At the DFT-PBEsol level, the (110) surface of CoPt2Cu [P4/mmm] (3.8 Å film) shows a total magnetic moment per atom of 0.7 μB/atom.

At the DFT-PBEsol level, neutral oxygen at an interstitial site in Co3Fe [I4/mmm, tetragonal] (periodic cell with 32 atoms) shows a N(E) within ~0.4 eV of E_F of 1.186 states/eV per atom, a spin polarisation near the Fermi level of -26.91 % and a largest on-site spin moment of 2.608 Bohr magnetons.